Computed values

| compound | space group | theory | mean density of states in a window of roughly ±0.4 eV centred on EF [states/eV per atom] |
|---|---|---|---|
| HfPdSi | P31m | WC | 0.428 |